Calculated properties

| compound | case | functional | remark | result |
|---|---|---|---|---|
| hydroxylated α-cristobalite SiO2(101) with 4.9 single silanols per nm² | reaction O-H* + Sn(tBu)(NMe2)3 → O-Sn(tBu)(NMe2)2* + HNMe2 (first ligand exchange), 1.63 nm² cell | HSE06-D3(BJ)//r2SCAN+rVV10 | r2SCAN+rVV10 missed its lab check on barriers; no saddle was found; the barrier from the intact adsorbed state is unknown | overall activation energy, largest rise from any state to a later one, with desorption included 0.27 eV |
| F-covered monoclinic ZrO2(-111), 18.0 F atoms/nm² | ligand transfer F* + Hhfac → hfac* + HF, which hands hfac to a top Zr atom (originally bonded to 5 F and 3 O), 1.33 nm² cell | RPBE//r2SCAN+rVV10 | r2SCAN+rVV10 missed its lab check on barriers; a lower path may exist; includes a rearrangement after desorption; the starting site has a lower form; the surface is metastable, as it has a lower form | overall energy barrier, desorption included (largest energy rise from any state to any later state) 2.14 eV |
| near-surface diffusion of Si deeper into Al/Ni-terminated NiAl(110) | 1.4 Si atoms/nm², from its most stable site on the surface to that 2.15 to 4.3 Å deep | BEEF-vdW on rescaled rev-vdW-DF2 geometries | not checked against measurements | effective barrier for the overall process, ZPE not included 3.88 eV |
| H out-diffusion at the Rh(111) surface | the most weakly bound atom of an adsorbed layer of 14.2 H atoms/nm² (8 per cell), with the others left on the surface, from its most stable site 2.15 to 4.3 Å deep to that up to 2.15 Å deep | rev-vdW-DF2 | not checked against measurements | effective barrier for the overall process, ZPE not included 0.42 eV; zero-point vibrational energy (ZPVE) correction to the barrier height 0.09 eV; preexponential factor A at 300 °C 6e+12 s⁻¹ |
| O diffusion into the Pt(111) surface | 2.1 O atoms/nm², from its most stable site on the surface to that up to 2.15 Å deep | r2SCAN+rVV10 on rescaled rev-vdW-DF2 geometries | - | effective barrier for the overall process, ZPE not included 3.55 eV |
| β-ZrF4(100) | ligand transfer F* + BCl3 → Cl* + BFCl2, which hands Cl to a top Zr atom (originally bonded to 6 F; already with 2 Cl in place of as many F), 1.54 nm² cell | r2SCAN+rVV10 | this method missed its lab check on barriers; includes a rearrangement after desorption | overall energy barrier, desorption included (largest energy rise from any state to any later state) 0.90 eV |
| Si(111), with one H on each top Si atom | etch step (*Si)GeCl3 + Cl(g) → *Si• + GeCl4(g) (Cl• breaking the last Ge-Si back bond, from the Ge side), 1.15 nm² cell | HSE06-D3(BJ)//r2SCAN+rVV10 with a ωB97M-V cluster correction | r2SCAN+rVV10 missed its lab check on barriers; its electronic state is in doubt; semilocal DFT tends to lower or remove radicals' barriers; the saddle covers only a later part of the step | overall energy barrier, desorption included (largest energy rise from any state to any later state) 0.46 eV |
| outward diffusion of O at the Ni/Si-terminated NiSi(111) surface | axes b < a < c, 1.3 O atoms/nm², from its most stable site 2.15 to 4.3 Å deep to that up to 2.15 Å deep | RPBE on rescaled rev-vdW-DF2 geometries | not checked against measurements; a lower minimum on the inner side makes the barrier from there higher; the saddle leads to a state with a displaced host atom | effective barrier for the overall process, ZPE not included 0.63 eV |